First-principles data

With r2SCAN+rVV10, we obtain for OH adsorbed on diamond(100)-(2×1), with one H on each dimer atom (coverage 0.99 per nm², reacted: OH2 (with H from the surface, unbound)) a shortest bond length between an O atom of the adsorbate and an H atom of the surface of 0.98 Å.